Calculated properties

- LiMgH3 (R-3), (11-20) surface, 5.0 Å film: LAK electron affinity 1.83 eV
- Rb2TeAt6 (I4/m), (101) surface, 6.7 Å film: HSEsol electron affinity 4.06 eV
- RbK4CuSb2 (R-3m), (11-20) surface, 11.8 Å film: DFT-r2SCAN electron affinity 1.94 eV
- ordered AlP0.2Sb0.8 (11-20) surface (R3m, No. 160), film thickness 6.4 Å: DFT (LDA) electron affinity 4.94 eV